Calculated properties

Compound & System & Functional & Remark & Relative enthalpy at 298 K (vs. separated reactants) [kJ mol⁻¹] \\
\hline
intermediate in the gas-phase ligand-exchange reaction NbF$_{5}$ + Al(CH$_{3}$)$_{2}$Cl → NbClF$_{4}$ + Al(CH$_{3}$)$_{2}$F & total spin 0, having both the existing and the new bonds & PW6B95-D3(BJ)//ωB97X-D3(BJ) & not checked against measurements & -117.1 \\
reactant complex of the gas-phase oxidative addition RhCp(CO) + HCl → RhHCpCl(CO) & S = 0 & PW6B95-D3(BJ)//ωB97X-D3(BJ) & not checked against measurements & -60.9 \\
intermediate in the gas-phase ligand metathesis GaF3 + AlCl3 → GaClF2 + AlCl2F & singlet, with both the old and the new bonds & ωB97M-V//ωB97X-D3(BJ) & not checked against measurements & -184.2 \\
the product complex of the gas-phase reaction Ru(C2H5)Cp(CO)2 + Si(NH2)4 → Ru(NH2)Cp(CO)2 + Si(NH2)3(CH2CH3) & singlet; second reactant: a molecular model of an amino group; surface modeled: silicon nitride & PW6B95-D3(BJ)//ωB97X-D3(BJ) & not checked against measurements & 66.3 \\
the reactant complex of the gas-phase reaction Al(CH3CH(CH3)O)(CH3)2 + Si(NH2)4 → Al(NHSi(NH2)3)(CH3)2 + CH3CH(CH3)OH & singlet; second reactant: a molecular model of an amino group; surface modeled: silicon nitride & ωB97M-V//ωB97X-D3(BJ) & not checked against measurements & -116.4 \\
intermediate formed when RuF5 undergoes gas-phase ligand exchange with AlCl3 to yield RuClF4 and AlCl2F & quartet, with both the old and the new bonds, off the path & ωB97M-V//ωB97X-D3(BJ) & not checked against measurements; spin-contaminated & -200.0 \\
pre-reactive complex for gas-phase ligand exchange between Rh(CH$_{2}$CHCH$_{2}$)$_{3}$ and Al(CH$_{3}$)$_{3}$ to form Rh(CH$_{2}$CHCH$_{2}$)$_{2}$(CH$_{3}$) and Al(CH$_{2}$CHCH$_{2}$)(CH$_{3}$)$_{2}$ & S = 0 & ωB97M-V//ωB97X-D3(BJ) & not checked against measurements & -38.8 \\
the reactant complex of the gas-phase reaction Si(CH3)3(N(CH3)2) + Si(OH)(NH2)3 → Si(CH3)3(OSi(NH2)3) + HN(CH3)2 & singlet; second reactant: a molecular model of a silanol on nitride; surface modeled: silicon nitride & ωB97M-V//ωB97X-D3(BJ) & not checked against measurements & -36.8 \\
reactant-side complex in the gas-phase protolytic ligand exchange NbF5 + (CH3)2NNH2 → Nb(CH3N(CH3)NH)F4 + HF & singlet & PBE0-D3(BJ)//ωB97X-D3(BJ) & not checked against measurements & -117.3 \\
post-reactive complex for VOCl$_{3}$ + AlH$_{3}$ → VH(O)Cl$_{2}$ + AlH$_{2}$Cl (ligand exchange, gas phase) & S = 0 & r²SCAN-D4//ωB97X-D3(BJ) & not checked against measurements & -151.6 \\
SiH$_{3}$CH$_{3}$···SiH$_{2}$ reactant complex on the gas-phase insertion pathway to CH$_{3}$SiH$_{2}$SiH$_{3}$ & S = 0 & r²SCAN-D4//ωB97X-D3(BJ) & not checked against measurements & -77.3 \\
reactant complex of the gas-phase reaction Al(CH3CH(CH3)O)(CH3)2 + cyclo[CH2SiH2CH2SiH2] → Al(CH2SiH2CH2SiH2OCH(CH3)2)(CH3)2 & singlet; second reactant: a molecular model of a carbosilane ring of two Si; surface modeled: a low-k organosilicate & PW6B95-D3(BJ)//ωB97X-D3(BJ) & not checked against measurements & -34.3 \\
intermediate of the gas-phase ligand exchange Cu(iPr-amd) + BH3 → CuH + BH2N(C(CH3)(NCH(CH3)2))(CH(CH3)2) & singlet, with both the old and the new bonds; iPr-amd: N,N'-diisopropylacetamidinate & PBE0-D3(BJ)//ωB97X-D3(BJ) & not checked against measurements & -270.2 \\
reactant complex of the gas-phase ligand exchange Pt(MeCp)(CH3)3 + Al(CH3)3 → Pt(CH3)4 + Al(MeCp)(CH3)2 & S = 0 & ωB97M-V//ωB97X-D3(BJ) & not checked against measurements & -18.6 \\
intermediate of the gas-phase ligand exchange TaCl5 + Al(N(CH3)2)3 → Ta(N(CH3)2)Cl4 + Al(N(CH3)2)2Cl & total spin 0, having both the existing and the new bonds & PBE0-D3(BJ)//ωB97X-D3(BJ) & not checked against measurements & -146.7 \\
pre-reaction complex of the gas-phase reaction HfI$_{4}$ + Si(OSiH$_{3}$)$_{3}$ → HfI$_{3}$ + SiI(OSiH$_{3}$)$_{3}$ & doublet; second reactant: a molecular model of an E′ centre, which is a threefold Si with an unpaired electron; surface modeled: silica & PW6B95-D3(BJ)//ωB97X-D3(BJ) & not checked against measurements; strong spin-orbit coupling is left out & -96.0 \\
reactant complex of the gas-phase reaction Ru(C2H5)Cp(CO) + SiH3NHSiH3 → RuH(N(SiH3)2)(C2H5)Cp(CO) & singlet; second reactant: a molecular model of an imide bridge; surface modeled: silicon nitride & r²SCAN-D4//ωB97X-D3(BJ) & not checked against measurements & -32.7 \\
pre-reactive complex for gas-phase ligand exchange between AlH(CH$_{3}$)$_{2}$ and SiH$_{2}$Cl$_{2}$ to form Al(CH$_{3}$)$_{2}$Cl and SiH$_{3}$Cl & S = 0 & r²SCAN-D4//ωB97X-D3(BJ) & not checked against measurements & -33.2 \\
reactant complex of the gas-phase protolysis Al(N(CH3)2)3 + CH3OH → Al(N(CH3)2)2(CH3O) + HN(CH3)2 & S = 0 & ωB97M-V//ωB97X-D3(BJ) & not checked against measurements & -69.6 \\
intermediate of the gas-phase reaction MoO2Br2 + SiH3OSiOSiH3 → MoO2(SiBr(OSiH3)2)Br & singlet, with both the old and the new bonds; second reactant: a molecular model of a twofold Si, which is a silylene; surface modeled: silica & r²SCAN-D4//ωB97X-D3(BJ) & not checked against measurements & -115.1 \\
the product complex of the gas-phase silylation InF3 + Si2H6 → In(SiH3)F2 + SiH3F & singlet & PW6B95-D3(BJ)//ωB97X-D3(BJ) & not checked against measurements & -193.4 \\
the product complex of the gas-phase ligand exchange ReF6 + Al(CH3)3 → Re(CH3)F5 + Al(CH3)2F & doublet & r²SCAN-D4//ωB97X-D3(BJ) & not checked against measurements; strong spin-orbit coupling is left out & -193.0 \\
intermediate in the gas-phase oxidative addition of H$_{2}$ to RhH(CO)$_{3}$ to give RhH$_{3}$(CO)$_{3}$ & total spin 0, having both the existing and the new bonds & ωB97M-V//ωB97X-D3(BJ) & not checked against measurements & -3.1 \\
reactant complex of the gas-phase abstraction Ru(EtCp)(dmpd) + H → Ru(cyclo[C(CHCH3)CHCHCHCH])(dmpd) + H2 & doublet; dmpd: 2,4-dimethylpentadienyl & PW6B95-D3(BJ)//ωB97X-D3(BJ) & not checked against measurements & -1.2 \\